Computed values

compound, space group, method, result, measured
Ba₂BiFeS₅, No. 62, HSEsol, θD 227 K, -
chiolite (Na₅Al₃F₁₄), -, BEEF-vdW, enthalpy of formation -3.36 eV atom⁻¹, "formation enthalpy -7581.4 kJ/mol (chiolite, single crystal, 298.15 K, solid-electrolyte emf)"
chalcopyrite copper gallium telluride, -, PBE, enthalpy of formation -0.28 eV atom⁻¹, formation enthalpy -168.2 kJ/mol
hexagonal Sc₃In, -, rev-vdW-DF2, magnetic moment per atom 0.34 μB/atom, saturation moment per atom 0.0338 μB